DFT results

Compound & Symmetry & Theory & Result \\
\hline
Sr$_3$Ir$_8$B$_6$ & Fmmm & r2SCAN meta-GGA & average interband ε₂ between 800 and 2500 nm 21 \\
NH4CoPO4·H2O & Pnma & HSE06 hybrid DFT & calculated smallest direct band-gap energy E$_g$,dir 4.64 eV \\
GeAs$_4$Te$_7$ & P-3m1 & HSE06 hybrid DFT & calculated bandgap energy 0.52 eV \\
Tl2HgZnCl6 & C2/m & r2SCAN+rVV10 & ΔE(VB1–VB2) 0.12 eV \\
Sc$_6$Ir$_2$Ga & Immm & r2SCAN meta-GGA & average Bader volume of Sc 14.4 Å³; average Bader volume of Ir 32.2 Å³; average Bader volume of Ga 35.2 Å³ \\
TiMoB$_3$ & Cmcm & r2SCAN meta-GGA & real part of the dielectric function at 633 nm -1.6; imaginary dielectric function ε$_2$(633 nm) 23 \\
Ca$_3$Mg$_2$Cu$_7$ & R-3m & r2SCAN meta-GGA & CIE 1976 lightness 87; CIELAB red-green coordinate a* 3; CIELAB b* (+ yellow, − blue) 12; C*$_{ab}$ 12 \\
MoFeP$_2$ & P6$_3$/mmc & r2SCAN meta-GGA & real part of the dielectric function at 633 nm 8.9; imaginary dielectric function ε$_2$(633 nm) 16 \\